DFT results

AlCo$_{2}$ (space group Fd$\bar{3}$m, cubic) | HSE06 | net magnetization 1.2 μ_B/atom
CoRhPt$_{4}$ (space group Cmmm, orthorhombic), superlattice period 1 + 1 | r²SCAN | net magnetization 0.7 μ_B/atom
ordered MnRhCoAl$_{0.5}$Ga$_{0.5}$ (space group P$\bar{4}$m2, tetragonal), superlattice period 1 + 1 | SOGGA | net magnetization 1.0 μ_B/atom
U$_{2}$SOTe$_{2}$ (space group P2$_{1}$/m, monoclinic), superlattice period 2 + 2 | PBEsol | net magnetization 0.7 μ_B/atom
MnCu$_{4}$ZnIn$_{2}$ (space group P4/mmm, tetragonal) | PBEsol | net magnetization 0.4 μ_B/atom
CrSCl (chromium sulfide chloride), nanosheet, 180°-twisted bilayer, Cl-on-Cr stacking | HISS | net magnetization 1.0 μ_B/atom
TaMnO$_{2}$F$_{4}$ (space group P4/mmm, tetragonal), superlattice period 1 + 1 | PBEsol | net magnetization 0.5 μ_B/atom
MoWCoNi (space group P4/nmm, tetragonal), superlattice period 1 + 1 | PBEsol | net magnetization 0.1 μ_B/atom
Y$_{2}$Co$_{3}$RuSi$_{4}$ (space group P$\bar{4}$m2, tetragonal) | HSE06 | net magnetization 0.1 μ_B/atom
NbVFe (space group P4/mmm, tetragonal), superlattice period 1 + 1 | PBEsol | net magnetization 0.2 μ_B/atom
CrAu5 (space group Cmmm) | MS0 | net magnetization 0.7 μ_B/atom
Co2GaGe (space group Fm-3m) | optPBE-vdW | net magnetization 0.3 μ_B/atom